Task: estimate the r2SCAN+rVV10//rev-vdW-DF2 result for EtCpH/Co(0001) (EtCpH: 1-ethylcyclopentadiene) (remark: the same calculation in rev-vdW-DF2 missed its lab check).
Answer: surface binding energy of the adsorbate, Eb (negative if bound) -1.93 eV and formation energy relative to CH4(g) and H2(g) 6.09 eV

Task: estimate the ωB97X-D3(BJ) result for the product complex of the gas-phase ligand exchange Hf(N(CH3)2)4 + AlH3 → HfH(N(CH3)2)3 + AlH2(N(CH3)2) (in the singlet electronic state).
Answer: d(Hf–N) for the bond broken by the reaction 2.31 Å, Hf-N Mayer bond order (bond broken by the reaction) 0.51, d(Al–H) for the bond broken by the reaction 4.28 Å, Al-H Mayer bond order (bond broken by the reaction) 0.00, separation of the hafnium and hydrogen atoms between which the reaction forms a bond 1.89 Å and Mayer bond order of the Hf–H bond formed in the reaction 0.99

Q: What does r²SCAN give for B on Si's site next to a vacancy of O in alpha-quartz SiO2 (P3221) (net spin 0 μB at charge +1 and 1 μB at charge 0, in a metastable form at charge 0) (remark: such energies were too low in their lab check)?
A: The optical ionization energy (vertical) for electron detrapping from charge 0 is 5.22 eV and the classical (Franck-Condon) emission energy for radiative hole capture at charge 0 is 1.38 eV.

Task: estimate the rev-vdW-DF2 result for SiN adsorbed on Si-terminated NbSi2(10-12).
Answer: q_ads (Bader) -1.22 e, adsorbate-induced work function change, one adsorbate per 1.53 nm² -0.08 eV and top harmonic vibrational frequency of the adsorbed species 759 cm-1